Simulation summary

Formula, Space group, Case, Functional, Remark, Emission peak if radiative (electron capture at charge +6) [eV]
tetragonal PbTiO3, P4mm, "S on O's site, on the 1b site with 1 Ti neighbours at a mean 1.76 Å", r2SCAN with HSE06 band edges, an unsure finite-size correction; such peaks were too low in GaN, 1.59